Within EAM (force field), intermetallic Co3Pt2PdNi2 in Pmmm is found to have a lowest optical phonon at the zone centre (negative if imaginary) of 90.25 cm⁻¹.
Y6C2N in C2/m was studied in SevenNet-l3i5 (machine-learned potential), where its lowest optical phonon at the zone centre (negative if imaginary) equals 86.86 cm⁻¹.
Within DFT (PBEsol), intermetallic Ti10Mn8FeCu in I4/mmm is found to have a lowest optical phonon at the zone centre (negative if imaginary) of 53.05 cm⁻¹.
Within SevenNet-l3i5+D3(BJ) (machine-learned potential), lead aluminate in P2_1/m is found to have a lowest optical phonon at the zone centre (negative if imaginary) of 61.12 cm⁻¹.
Y3Tl in Pm-3m (-0.75% biaxial strain in the (111) plane) was studied in DFT (LDA), where its lowest optical phonon at the zone centre (negative if imaginary) equals 87.26 cm⁻¹.
Within PET-OMat-S (machine-learned potential), intermetallic Pd12AuIn3 in P4/mmm is found to have a lowest optical phonon at the zone centre (negative if imaginary) of 45.02 cm⁻¹.
Co2WSi2 (cobalt tungsten silicide) in I4/mmm was studied in hybrid DFT (HSE06), where its lowest optical phonon at the zone centre (negative if imaginary) equals 97.99 cm⁻¹.
Within PET-OMat-S (machine-learned potential), Ti5Mn4Co in P4/mmm is found to have a lowest optical phonon at the zone centre (negative if imaginary) of 58.22 cm⁻¹.